Q: What does PET-OMAD-S (machine-learned potential) give for Cu2PdSn in P4/mmm?
A: The mean atomic volume is 14.4 A^3/atom.

Q: What does PET-OMAD-S (machine-learned potential) give for MgO2Zn in #115?
A: The mean atomic volume is 11.9 A^3/atom.

Q: What does r2SCAN+SOC give for Ba2P in #141?
A: The mean atomic volume is 48.9 A^3/atom.

Task: estimate the PET-MAD-S 1.6 (machine-learned potential) result for AgLiMgSe4Ti in #82.
Answer: mean atomic volume 25.4 A^3/atom